DFT results

Within RPBE against the same mixture relaxed again, Co2 Ge1 Hf1 in No. 225 (compare: mixture) is found to have an energy above the competing-phase mixture (RPBE) of 63 meV atom⁻¹. Lu2Hf3 in Cmcm (compare: mixture) was studied in RPBE against the same mixture relaxed again, where its energy above the competing-phase mixture (RPBE) equals 33 meV atom⁻¹. Within RPBE against the same mixture, Al4 B2 Be1 O10 in No. 14 (compare: mixture) is found to have an energy above the competing-phase mixture (RPBE) of 89 meV atom⁻¹. Within RPBE against the same mixture relaxed again, Ba7Ta8O24 in Pm-3m (compare: mixture) is found to have an energy above the competing-phase mixture (RPBE) of 43 meV atom⁻¹. Zr2AlN in P63/mmc (compare: mixture) was studied in RPBE against the same mixture relaxed again, where its energy above the competing-phase mixture (RPBE) equals 24 meV atom⁻¹. Within RPBE against the same mixture relaxed again, C2 In2 Ta3 in No. 164 (compare: mixture) is found to have an energy above the competing-phase mixture (RPBE) of 75 meV atom⁻¹. GeSiO4 in C2/c (compare: mixture) was studied in RPBE against the same mixture relaxed again, where its energy above the competing-phase mixture (RPBE) equals 24 meV atom⁻¹. Within RPBE against the same mixture relaxed again, C6 N22 Si6 Zr21 in No. 164 (compare: mixture) is found to have an energy above the competing-phase mixture (RPBE) of 38 meV atom⁻¹. Within RPBE against the same mixture relaxed again, O3 Sc1 Tl1 in No. 73 (compare: mixture) is found to have an energy above the competing-phase mixture (RPBE) of 61 meV atom⁻¹. ZrAl2Ge in I4/mmm (compare: mixture) was studied in RPBE against the same mixture relaxed again, where its energy above the competing-phase mixture (RPBE) equals 28 meV atom⁻¹. Th2O3Te in P4/nmm (compare: mixture) was studied in RPBE against the same mixture relaxed again, where its energy above the competing-phase mixture (RPBE) equals 3 meV atom⁻¹. Li1 Mg6 Y1 in No. 215 (compare: mixture) was studied in RPBE against the same mixture relaxed again, where its energy above the competing-phase mixture (RPBE) equals 54 meV atom⁻¹. Hf1 O6 Ti2 in No. 70 (compare: mixture) was studied in RPBE against the same mixture relaxed again, where its energy above the competing-phase mixture (RPBE) equals -20 meV atom⁻¹. Within RPBE against the same mixture relaxed again, Cu3 O4 V1 in No. 121 (compare: mixture) is found to have an energy above the competing-phase mixture (RPBE) of 99 meV atom⁻¹. KMnO4 in Pnma (compare: mixture) was studied in RPBE against the same mixture relaxed again, where its energy above the competing-phase mixture (RPBE) equals -276 meV atom⁻¹. La5Ag2Sb in I4/mcm (compare: mixture) was studied in RPBE against the same mixture relaxed again, where its energy above the competing-phase mixture (RPBE) equals 33 meV atom⁻¹. Ag1 Ba1 Cu4 in No. 65 (compare: mixture) was studied in RPBE against the same mixture relaxed again, where its energy above the competing-phase mixture (RPBE) equals 69 meV atom⁻¹. Cu15 Ga1 Pb1 S32 Sn7 Zn8 in No. 1 (compare: mixture) was studied in RPBE against the same mixture relaxed again, where its energy above the competing-phase mixture (RPBE) equals 23 meV atom⁻¹. Within RPBE against the same mixture, Ga3 Pt5 in No. 65 (compare: mixture) is found to have an energy above the competing-phase mixture (RPBE) of 24 meV atom⁻¹. Pt3 Rh6 Se16 in No. 10 (compare: mixture) was studied in RPBE against the same mixture relaxed again, where its energy above the competing-phase mixture (RPBE) equals 44 meV atom⁻¹. Within RPBE against the same mixture relaxed again, Ac3 Ba1 Cu2 N4 in No. 38 (compare: mixture) is found to have an energy above the competing-phase mixture (RPBE) of 57 meV atom⁻¹. Within RPBE against the same mixture relaxed again, Ca3 Ir2 in No. 148 (compare: mixture) is found to have an energy above the competing-phase mixture (RPBE) of 157 meV atom⁻¹. N20 Sc4 Ti15 W1 in No. 83 (compare: mixture) was studied in RPBE against the same mixture relaxed again, where its energy above the competing-phase mixture (RPBE) equals 38 meV atom⁻¹. Within RPBE against the same mixture relaxed again, Cu1 Nb1 Se2 in No. 58 (compare: mixture) is found to have an energy above the competing-phase mixture (RPBE) of 69 meV atom⁻¹. Within RPBE against the same mixture relaxed again, Cu1 Sb1 Sc1 in No. 216 (compare: mixture) is found to have an energy above the competing-phase mixture (RPBE) of 148 meV atom⁻¹. Within RPBE against the same mixture relaxed again, Lu15 Mg1 O40 Sb1 Ti7 in No. 1 (compare: mixture) is found to have an energy above the competing-phase mixture (RPBE) of 40 meV atom⁻¹.